Simulation summary

Q: What does RPA@r2SCAN give for CdCN2 (No. 166)?
A: The formation energy is 0.11 eV/atom.

Q: What does LDA give for ordered LiIn0.5Al0.5SSe (No. 1) (remark: doubtful: it includes the strain energy of another functional's geometry)?
A: The formation energy is -1.08 eV/atom.

Task: estimate the GGA-PBEsol result for PtNi2Si4 (No. 166).
Answer: formation energy -0.56 eV/atom

Task: estimate the PET-OMat-S (machine-learned potential) result for Ti2PtNiGe2 (No. 115).
Answer: formation energy -0.76 eV/atom

Task: estimate the r²SCAN result for Ag2In3 (No. 164).
Answer: formation energy 0.00 eV/atom

Task: estimate the AM05 result for SrAuSb (No. 187).
Answer: formation energy -0.83 eV/atom

Task: estimate the PBEsol+D3(BJ) result for MgSnAsSb (No. 160) (remark: doubtful: it includes the strain energy of another functional's geometry).
Answer: formation energy -0.13 eV/atom

Task: estimate the r²SCAN result for NaSbS2 (No. 160).
Answer: formation energy -0.72 eV/atom

Q: What does GGA-PBEsol give for AgInZrTe3 (P21/m)?
A: The formation energy is -0.51 eV/atom.

Q: What does r²SCAN give for PdCu5 (Cmmm)?
A: The formation energy is -0.07 eV/atom.

Task: estimate the PET-MAD-S 1.6 (machine-learned potential) result for Ca4AgAu3P4 (No. 44).
Answer: formation energy -0.96 eV/atom

Task: estimate the LDA result for ordered Zr3Sn0.5Si0.5 (No. 200).
Answer: formation energy -0.42 eV/atom

Q: What does r²SCAN give for Sr2La2NaLiS2Se4 (Amm2)?
A: The formation energy is -2.07 eV/atom.

Q: What does GGA-PBEsol give for Al4N2PAs (No. 25)?
A: The formation energy is -0.67 eV/atom.

Task: estimate the PET-OMat-S (machine-learned potential) result for TiAg5 (No. 123).
Answer: formation energy 0.01 eV/atom

Q: What does PET-MAD-S 1.6 (machine-learned potential) give for ordered AgIn0.5Ga0.5F3 (No. 12)?
A: The formation energy is -2.05 eV/atom.